First-principles data

Within PBEsol, Fe substituting for V in Cs2VF6 in Fm-3m (1 in 4) is found to have a substitution energy of 3.71 eV.
Within r2SCAN, Al on the Pt site in filled skutterudite BaPt₄Ge₁₂ (substitution level 1/8) is found to have a substitution energy of 1.51 eV.
Within r2SCAN+D3(BJ)-ATM, Mo on the Si site in magnesium orthosilicate in Cmc2₁ (substitution level 1/6) is found to have a substitution energy of 3.45 eV.
Zn on the Mg site in CaMg₂Pd₉ in P4/mmm (substitution level 1/4) was studied in PET-OMat-S (machine-learned potential), where its substitution energy equals 0.71 eV.
Within mBEEF, As on the Se site (site 4 of 4) in Mo₃ReSe₈ in Imm2 (substitution level 1/16) (remark: doubtful: it includes the strain energy of another functional's geometry) is found to have a substitution energy of -0.15 eV.
Within PBEsol, V substituting for Ti (12-fold site) in Ti3B2 in P4/mbm (1 in 18) is found to have a substitution energy of -0.21 eV.
Within r2SCAN+rVV10, Co on the Ni site in ScNi₂B in P3₂12 (substitution level 1/18) is found to have a substitution energy of 0.40 eV.
Within HSE06, Ge on the Sb site in K₂Pb₂AsSb in P3m1 (substitution level 1/4) (remark: doubtful: it includes the strain energy of another functional's geometry) is found to have a substitution energy of 1.26 eV.
Co substituting for Pd in ScPdAg in I4mm (1 in 9) was studied in MACE-MPA-0 (machine-learned potential), where its substitution energy equals 1.80 eV.
Within r2SCAN, Ga on the In site (site 1 of 6) in In₆AlP₆As in R3m (substitution level 1/18) is found to have a substitution energy of -0.18 eV.
Within r2SCAN+SOC, Te on the P site in In₄N₂PAs in P3m1 (substitution level 1/4) (remark: doubtful: it includes the strain energy of another functional's geometry) is found to have a substitution energy of 0.70 eV.
Within PBEsol, Hf on the Mo site (site 2 of 2) in beta′-molybdenum trioxide in P2₁/c (substitution level 1/8) (remark: doubtful) is found to have a substitution energy of -0.20 eV.
Within optPBE-vdW, Au substituting for Ni in Ni3In in Pm-3m (1 in 24) (remark: doubtful: it includes the strain energy of another functional's geometry) is found to have a substitution energy of 0.03 eV.
Sn on the Sb site (10-fold site) in RbKAuSb in Amm2 (substitution level 1/8) was studied in PBEsol, where its substitution energy equals 1.16 eV.
Re on the Ta site in TaCo₂Al in Fm3̄m (substitution level 1/8) was studied in r2SCAN, where its substitution energy equals 1.33 eV.
Zr on the Lu site (site 2 of 2) in Lu₂ZnO₄ in C2/m (substitution level 1/8) was studied in PBEsol, where its substitution energy equals 0.91 eV.